Simulation summary

RbK2H2F [I4/mmm]
functional: GGA-PBEsol
harmonic mean of the directional hole effective masses: 1.316 mₑ
isotropic shear modulus μ (Hill approximation): 12.34 GPa
E_VRH: 30.42 GPa
C11: 35.37 GPa
C12: 14.63 GPa

SrZrAu2 [P4/mmm]
functional: GGA-PBEsol
Debye temperature from elastic wave velocities: 186.6 K

CaSn4S5 [Immm]
functional: PET-MAD-S 1.6 (machine-learned potential)
enthalpy of formation: -0.82 eV per atom

MnRe3Ga4Si4 [I4mm]
functional: r2SCAN+rVV10
remark: doubtful: it includes the strain energy of another functional's geometry
enthalpy of formation: -0.30 eV per atom